We ran DFT (r2SCAN) on an O atom (bonded to 1 In, 1 Ga and 1 Zn; 2.72 Å from the defect) at an O vacancy (charge 0; the missing O was bonded to 2 In, 1 Ga and 1 Zn; nearest metals Zn at 1.8 Å, Ga at 1.9 Å, In at 2.6 Å, In at 2.6 Å and Ga at 3.3 Å) in low-density a-InGaZnO4 (ρ = 4.75 g/cm³) (remark: not checked against measurements; a learned potential made the glass; with the core hole its sign may differ) and found that its O 1s binding energy shift in the initial-state approximation, relative to the O mean in the pristine film is -0.44 eV and its initial-state ΔBE(O 1s) vs. the same atom without the defect is 0.14 eV.